Calculated properties

| Compound | Case | Method | Remark | Lower limit of log10 of the uptake rate on TiSi2(001) over that on SiO2 at 150 °C | Lower limit of log10 of the uptake rate on TiSi2(001) over that on SiO2 at 250 °C | log10 of the TiSi2(001)/SiO2 uptake rate ratio, upper limit, at 150 °C | log10 of the TiSi2(001)/SiO2 uptake rate ratio, upper limit, at 250 °C |
|---|---|---|---|---|---|---|---|
| bare C54-TiSi2(001) vs. a-SiO2 (4.1 OH/nm²) | initial uptake of tricarbonyl(trimethylenemethane)ruthenium after the inhibitor butylphosphonic acid (100 Pa; a layer with a one-molecule gap in each cell wherever it stays), precursor pressure of 10 Pa | transition-state theory on r2SCAN+rVV10 (no better than guessing on published processes) | this method missed its lab check on sticking probabilities; first steps on ideal surfaces, not a film's selectivity; one patch of a glass that a learned potential made; the limits are for a further step that takes 1 s or no time; the reference surface relaxed to a lower form; the slab has a lower form; this approach missed its lab check on selectivity; uptake on SiO2 may be too high; uptake on TiSi2(001) is rough | -1.8 | -1.5 | -0.4 | -0.5 |